non-crystalline cobalt-silicon-phosphorus (77 at.% Co, 13 at.% Si and 10 at.% P) | DFT (r2SCAN) (remark: a learned potential made the glass) | c_v (harmonic, 500 K) 0.460 kJ/(kg K) | c_v (harmonic, 600 K) 0.466 kJ/(kg K)
amorphous La70Ta30 oxide | r2SCAN+rVV10 (remark: a learned potential made the glass) | c_v (harmonic, 500 K) 0.355 kJ/(kg K) | c_v (harmonic, 600 K) 0.364 kJ/(kg K)
ZrSiO4 glass | r2SCAN+rVV10 (remark: a learned potential made the glass) | c_v (harmonic, 100 K) 0.208 kJ/(kg K) | c_v (harmonic, 150 K) 0.324 kJ/(kg K) | c_v (harmonic, 200 K) 0.417 kJ/(kg K) | c_v (harmonic, 250 K) 0.491 kJ/(kg K) | c_v (harmonic, 300 K) 0.549 kJ/(kg K) | c_v (harmonic, 400 K) 0.631 kJ/(kg K)
Zr13.5La12.3Mg9.5Hf4.4O53N7.2 glass | r2SCAN+rVV10 (remark: a learned potential made the glass) | c_v (harmonic, 100 K) 0.169 kJ/(kg K) | c_v (harmonic, 150 K) 0.255 kJ/(kg K) | c_v (harmonic, 200 K) 0.321 kJ/(kg K) | c_v (harmonic, 250 K) 0.367 kJ/(kg K) | c_v (harmonic, 300 K) 0.400 kJ/(kg K) | c_v (harmonic, 400 K) 0.440 kJ/(kg K)
Si-La-Ti-B-O glass (cation ratio Si:La:Ti:B = 55:30:10:5) | r2SCAN+rVV10 (remark: a learned potential made the glass) | c_v (harmonic, 500 K) 0.638 kJ/(kg K) | c_v (harmonic, 600 K) 0.671 kJ/(kg K)
Al-Te-O glass (cation ratio Al:Te = 75:25) | r2SCAN+rVV10 (remark: a learned potential made the glass) | c_v (harmonic, 500 K) 0.714 kJ/(kg K) | c_v (harmonic, 600 K) 0.747 kJ/(kg K)
Ti-doped Ta2O5 glass (7 cation % Ti) | r2SCAN+rVV10 (remark: a learned potential made the glass) | c_v (harmonic, 100 K) 0.130 kJ/(kg K) | c_v (harmonic, 150 K) 0.191 kJ/(kg K) | c_v (harmonic, 200 K) 0.238 kJ/(kg K) | c_v (harmonic, 250 K) 0.274 kJ/(kg K) | c_v (harmonic, 300 K) 0.301 kJ/(kg K) | c_v (harmonic, 400 K) 0.338 kJ/(kg K)
Si36.7O43N20.3 glass | r2SCAN+rVV10 (remark: a learned potential made the glass) | c_v (harmonic, 500 K) 0.965 kJ/(kg K) | c_v (harmonic, 600 K) 1.03 kJ/(kg K)
Al-B-Ca-Si-O glass (cation ratio Al:B:Ca:Si = 44:31:17:8) | r2SCAN+rVV10 (remark: a learned potential made the glass) | c_v (harmonic, 100 K) 0.284 kJ/(kg K) | c_v (harmonic, 150 K) 0.447 kJ/(kg K) | c_v (harmonic, 200 K) 0.584 kJ/(kg K) | c_v (harmonic, 250 K) 0.699 kJ/(kg K) | c_v (harmonic, 300 K) 0.793 kJ/(kg K) | c_v (harmonic, 400 K) 0.932 kJ/(kg K)
amorphous Ni70Si30 | DFT (r2SCAN) (remark: a learned potential made the glass) | c_v (harmonic, 500 K) 0.482 kJ/(kg K) | c_v (harmonic, 600 K) 0.489 kJ/(kg K)
boron-carbon-nitrogen glass (5 at.% B, 90 at.% C and 5 at.% N, ρ = 3.092 g/cm³) | r2SCAN+rVV10 (remark: a learned potential made the glass) | c_v (harmonic, 100 K) 0.0559 kJ/(kg K) | c_v (harmonic, 150 K) 0.165 kJ/(kg K) | c_v (harmonic, 200 K) 0.316 kJ/(kg K) | c_v (harmonic, 250 K) 0.488 kJ/(kg K) | c_v (harmonic, 300 K) 0.663 kJ/(kg K) | c_v (harmonic, 400 K) 0.978 kJ/(kg K)
non-crystalline zirconium-titanium-aluminum (50 at.% Zr, 31 at.% Ti and 19 at.% Al) | DFT (r2SCAN) (remark: a learned potential made the glass) | c_v (harmonic, 100 K) 0.236 kJ/(kg K) | c_v (harmonic, 150 K) 0.299 kJ/(kg K) | c_v (harmonic, 200 K) 0.330 kJ/(kg K) | c_v (harmonic, 250 K) 0.346 kJ/(kg K) | c_v (harmonic, 300 K) 0.356 kJ/(kg K) | c_v (harmonic, 400 K) 0.366 kJ/(kg K)